DFT results

Sn$_6$S$_5$ in C2/m, no. 12 by r2SCAN → E$_f$ -0.3 eV atom⁻¹
Mn$_2$SbVO$_6$ in P2$_1$/c, no. 14 by PBEsol (remark: not the ground state) → E$_f$ -1.6 eV atom⁻¹
SnBiSe in P3m1, no. 156, isolated sheet, 1 layer by rVV10 → E$_f$ -0.1 eV atom⁻¹
Pb3Sn3TeSe5 in Cm by MACE-MPA-0 (machine-learned potential) → E$_f$ -0.5 eV atom⁻¹
Hf3Zr2Ti2N7 in C2/m by MACE-MPA-0 (machine-learned potential) → E$_f$ -1.8 eV atom⁻¹
Pd$_8$Ni$_3$Pt in P1, no. 1 by SevenNet-l3i5 (machine-learned potential) → E$_f$ 0.0 eV atom⁻¹
Cu$_2$SnP$_2$ in P-3m1, no. 164 by SevenNet-0 (machine-learned potential) → E$_f$ 0.0 eV atom⁻¹
Sc4Pd2AuGa in R-3m by r2SCAN+SOC (remark: doubtful: it includes the strain energy of another functional's geometry) → E$_f$ -0.9 eV atom⁻¹
BaSr$_3$Ta$_4$Ir$_4$ in I4mm, no. 107 by r2SCAN → E$_f$ -0.4 eV atom⁻¹
RbAu$_2$PSe$_4$ in I222, no. 23 by LDA (remark: doubtful: it relaxed to a cell whose proportions differ from the given one's by over 8%) → E$_f$ -0.3 eV atom⁻¹
Ga$_2$SiS in I-42d, no. 122 by HSE06 → E$_f$ -0.3 eV atom⁻¹
Ge$_2$Si$_5$C in I-4, no. 82 by PBEsol → E$_f$ 0.1 eV atom⁻¹
CaZn2AlSi in I-4m2 by r2SCAN+rVV10 → E$_f$ -0.3 eV atom⁻¹
Ti$_5$Sb in Cmmm, no. 65 by LDA (remark: doubtful: it includes the strain energy of another functional's geometry) → E$_f$ -0.2 eV atom⁻¹
AuCu in I41/amd by rev-vdW-DF2 (remark: doubtful: it includes the strain energy of another functional's geometry) → E$_f$ 0.0 eV atom⁻¹; vs lab value: AuCu (AuCu I, P4/mmm): formation enthalpy = -17.9 kJ/mol (298 K)
Hf$_2$Zr$_2$TiSe$_{10}$ in Cm, no. 8 by r2SCAN (remark: doubtful: it includes the strain energy of another functional's geometry) → E$_f$ -1.5 eV atom⁻¹
CdSnGe2O6 in C2/c by r2SCAN (remark: doubtful: it includes the strain energy of another functional's geometry) → E$_f$ -1.6 eV atom⁻¹
WMoIrAg in Pmm2 by MACE-MPA-0 (machine-learned potential) → E$_f$ 0.2 eV atom⁻¹
Y$_4$In$_2$O$_9$ in Cm, no. 8 by r2SCAN+rVV10 (remark: doubtful: it includes the strain energy of another functional's geometry) → E$_f$ -3.2 eV atom⁻¹
MgZnS$_2$ in P3m1, no. 156 by PBEsol → E$_f$ -1.1 eV atom⁻¹
PbCdBr2I2 in C2/m by rVV10 → E$_f$ -1.0 eV atom⁻¹
CrPd$_2$Au$_6$ in C2/m, no. 12 by MACE-MPA-0 (machine-learned potential) (remark: not the ground state) → E$_f$ 0.0 eV atom⁻¹
CaMgSn2P4O16 in C2/m by r2SCAN → E$_f$ -2.5 eV atom⁻¹
ZnCd$_5$B$_2$P$_2$O$_{14}$ in P1, no. 1 by r2SCAN → E$_f$ -2.0 eV atom⁻¹